Calculated properties

Formula, Symmetry, Method, Result
Mg8N4HF3, "R-3m, No. 166", DFT-HSE06, density 2.906 g/cm³; mean distance to the nearest neighbour 2.159 Å; lattice constant a 6.290 Å; lattice constant c 15.43 Å; mean distance from F to its 6 nearest neighbours 2.384 Å; mean distance from H to its 6 nearest neighbours 2.386 Å
CaSrNaKBr6, "R3, No. 146", DFT-PBEsol, density 3.266 g/cm³; mean distance to the nearest neighbour 2.934 Å; lattice constant a 7.680 Å; lattice constant c 19.98 Å; mean distance from Sr to its 6 nearest neighbours 3.015 Å; mean distance from Ca to its 6 nearest neighbours 2.886 Å
Cr4BC, I422, DFT-r2SCAN, density 7.103 g/cm³; mean distance to the nearest neighbour 2.147 Å; mean distance from B to its 10 nearest neighbours 2.150 Å; mean distance from C to its 10 nearest neighbours 2.150 Å
Cu4Ge2Se5S, "P1, No. 1", DFT-r2SCAN, density 5.454 g/cm³; mean distance to the nearest neighbour 2.347 Å; lattice constant a 6.729 Å; lattice constant b 6.752 Å; lattice constant c 6.757 Å; mean distance from Se to its 4 nearest neighbours 2.402 Å
Lu-Ni-In compound LuNiIn, "P-62m, No. 189", DFT-r2SCAN, density 10.12 g/cm³; mean distance to the nearest neighbour 2.748 Å; lattice constant a 7.349 Å; lattice constant c 3.667 Å; mean distance from Lu to its 11 nearest neighbours 3.044 Å
Ba2Ge2AsP3, "C2, No. 5", DFT-r2SCAN, density 4.589 g/cm³; mean distance to the nearest neighbour 2.567 Å; lattice constant a 10.78 Å; lattice constant b 7.245 Å; lattice constant c 7.304 Å; β of the conventional cell 131.8 °
Ga8AsP3Sb4, C2/m, DFT-r2SCAN, density 6.178 g/cm³; mean distance to the nearest neighbour 2.650 Å; lattice constant a 12.94 Å; lattice constant b 7.497 Å; lattice constant c 7.981 Å; β of the conventional cell 122.6 °
Cr2Cu2Ba2TeS5, "Pm, No. 6", DFT-r2SCAN, density 4.954 g/cm³; mean distance to the nearest neighbour 2.522 Å; lattice constant a 8.326 Å; lattice constant b 3.882 Å; lattice constant c 8.669 Å; β of the conventional cell 108.3 °